Simulation summary

- Ga13CN (R3m): HSE06 elastic Debye temperature θD 358.1 K
- SrMgAgAl2 (Imm2): PBEsol elastic Debye temperature θD 302.9 K
- TaV2Ge6 (C222): PBEsol elastic Debye temperature θD 475.9 K
- MoRh2 (Pnma): PBEsol elastic Debye temperature θD 494.4 K
- Ti2NbB4 (Immm): PBEsol elastic Debye temperature θD 966.9 K
- Cs2ZnSnTe2Se2 (C2): HSE06 elastic Debye temperature θD 130.4 K
- Zr2Ti2CuAg (P4mm): PET-OMat-S (machine-learned potential) elastic Debye temperature θD 284.9 K
- Sc3Hf2NbN6 (C2/m): PBEsol elastic Debye temperature θD 680.0 K
- Au3SnBiSb (Cmcm): r²SCAN elastic Debye temperature θD 145.6 K
- Sc4PTeS2 (Imma): PET-MAD-S 1.6 (machine-learned potential) elastic Debye temperature θD 421.3 K
- Li4BaSrO4 (C2/m): PBEsol (remark: doubtful) elastic Debye temperature θD 360.6 K
- CaLa2Ni2 (Cmmm): PBEsol elastic Debye temperature θD 180.9 K